DFT results

Q: What does r²SCAN+rVV10 with HSE06 band edges give for Fm-3m RbCl(100) on Fm-3m MgO(100)?
A: The VBO (RbCl − MgO) is -0.89 eV and the CBO (RbCl − MgO) is -1.29 eV.

Q: What does r²SCAN+rVV10 with HSE06 band edges give for monoclinic BiO2 (100) on a c-BN (110) substrate?
A: The VBO (BiO2 − BN) is 1.80 eV and the CBO (BiO2 − BN) is -1.69 eV.

Q: What does r²SCAN+rVV10 with HSE06 band edges give for orthorhombic Ca2Ga2O5 (010) on a SiC (110) [F-43m] substrate?
A: The VBO (Ca2Ga2O5 − SiC) is -1.41 eV and the CBO (Ca2Ga2O5 − SiC) is 0.37 eV.

Q: What does r²SCAN+rVV10 with HSE06 band edges give for ferroelectric orthorhombic ZrO2 (110) on an antiperovskite Sr3BiN (110) substrate?
A: The VBO (ZrO2 − Sr3BiN) is -4.81 eV and the CBO (ZrO2 − Sr3BiN) is -0.03 eV.

Q: What does r²SCAN+rVV10 give for chalcopyrite MgGeP2 (101) on a tetragonal AgGaS2 (101) substrate, fit 3 (remark: this method missed its lab check)?
A: The VBO (MgGeP2 − AgGaS2) is -0.25 eV and the CBO (MgGeP2 − AgGaS2) is -0.15 eV.

Q: What does r²SCAN+rVV10 with HSE06 band edges give for cubic CdTe (110) on a c-BN (110) substrate?
A: The VBO (CdTe − BN) is 2.40 eV and the CBO (CdTe − BN) is -2.10 eV.

Task: estimate the r²SCAN+rVV10 with HSE06 band edges result for trigonal Se (10-10) on a rhombohedral BaTiO3 (11-20) substrate.
Answer: VBO (Se − BaTiO3) 1.50 eV and CBO (Se − BaTiO3) -0.59 eV

Q: What does r²SCAN+rVV10 with HSE06 band edges give for orthorhombic Zn2SnO4 (101) [spinel (111)] on a rhombohedral Ca2Pt3O8 (0001) substrate?
A: The VBO (Zn2SnO4 − Ca2Pt3O8) is -1.00 eV and the CBO (Zn2SnO4 − Ca2Pt3O8) is -1.14 eV.

Q: What does r²SCAN+rVV10 with HSE06 band edges give for monoclinic Gd3BiO3 (100) on a half-Heusler ThNiSn (110) substrate (remark: 4f levels left out)?
A: The VBO (Gd3BiO3 − ThNiSn) is 0.70 eV and the CBO (Gd3BiO3 − ThNiSn) is 1.09 eV.

Task: estimate the r²SCAN+rVV10 with HSE06 band edges result for hexagonal InN (10-10) on a cubic SrO (100) substrate.
Answer: VBO (InN − SrO) 1.16 eV and CBO (InN − SrO) -2.93 eV

Task: estimate the r²SCAN+rVV10 with HSE06 band edges result for HfO2 (010) [Pbca] on a tetragonal KrF2 (101) substrate.
Answer: VBO (HfO2 − KrF2) 0.67 eV and CBO (HfO2 − KrF2) 2.03 eV

Q: What does r²SCAN+rVV10 with HSE06 band edges give for tetragonal Si3Ge (110) [diamond structure (100)] on a tetragonal Zn3P2 (001) substrate?
A: The VBO (Si3Ge − Zn3P2) is -0.28 eV and the CBO (Si3Ge − Zn3P2) is -0.63 eV.